DFT results

Crystal & Case & Theory & Remark & Charge state stable throughout the band gap of amorphous InGa$_3$Zn$_2$O$_8$ [e] \\
\hline
near-interface oxygen vacancy in a-HfO$_2$/a-InGa$_3$Zn$_2$O$_8$ & z = 5.5 Å into a-HfO$_2$ (z = 0 at interface 2), bonding neighbors: 4 Hf & DFT (r2SCAN) & one site in one model; shallow levels aren't counted; a nearby site is lower; a lower state of another sort isn't counted; a lower structure may be missing & 2 \\
near-interface oxygen vacancy in a-Al$_2$O$_3$/a-InGa$_3$Zn$_2$O$_8$ & z = 1.9 Å into a-Al$_2$O$_3$ (z = 0 at interface 2), bonding neighbors: 2 Al & TASK & one site in one model; shallow levels aren't counted; a lower structure may be missing & 2 \\